DFT results

monoclinic ZrO₅Se (C2/c) was studied in r2SCAN meta-GGA, where its high-frequency dielectric constant equals 3.43, its optical refractive index equals 1.85, its birefringence δ equals 0.279, its reflectance R (hν < Eg) equals 0.089, its high-frequency polarizability α∞ equals 11.1 Å³ per formula unit and its largest ωLO among the polar modes equals 1004 1/cm.